Calculated properties

Within DFT-r2SCAN, Nb₄Al [I4/mmm] is found to have a modulus of rigidity of 45 GPa and a Young's modulus of 123 GPa.
Within DFT-HSE06, ThCl₂F₂ [I4₁/amd] is found to have a theoretical direct band gap of 5.94 eV.
LiCuS [P6₃mc] was studied in DFT-r2SCAN, where its theoretical direct band gap equals 1.38 eV.
Within DFT-r2SCAN, FeSi-type chromium monosilicide is found to have a highest magnetic moment on any atom of 1.92 Bohr magnetons, a saturation magnetisation μ_0M_s of 0.00 T, a magnitude of the spin polarisation P at the Fermi energy of 0.0 % and an energy advantage of parallel spin alignment over the best alternative arrangement of -20 meV per magnetic atom.
Within DFT-r2SCAN, LaPtAl [I4₁md] (remark: the magnetic order is undecided) is found to have a highest magnetic moment on any atom of 0.04 Bohr magnetons, a saturation magnetisation μ_0M_s of 0.03 T, a magnitude of the spin polarisation P at the Fermi energy of 11 % and an energy advantage of parallel spin alignment over the best alternative arrangement of 2.3 meV per magnetic atom.
Within DFT-PBE, Pb₃O₂(TeO₃) [Cmc2₁] is found to have a mean atomic volume of 20.3 Å³ per atom.
BiMnO3 [Cc] (double counting: following, kelvin: 600) was studied in PBEsol+DMFT at 600 K, where its magnetic-ion share of the DOS at whichever edge of that gap has the smaller share equals 67 %.
Within DFT-r2SCAN, Bi₃TaO₇ [P1̄] is found to have a high-frequency dielectric constant ε_∞ (r2SCAN) of 5.77.
perovskite potassium trifluoromagnesate was studied in DFT-r2SCAN, where its E_form equals -3.58 eV atom⁻¹.
Within DFT-r2SCAN, RhZnGa₂ [P4₂nm] (nonmagnetic calculation) is found to have an E_form of -0.41 eV atom⁻¹.
Within r2SCANh, RaBiO2I [Cmcm] is found to have an E_form of -1.96 eV atom⁻¹.
Ta₂WSi₆ [C222] was studied in DFT-r2SCAN, where its mean atomic volume equals 14.0 Å³ per atom.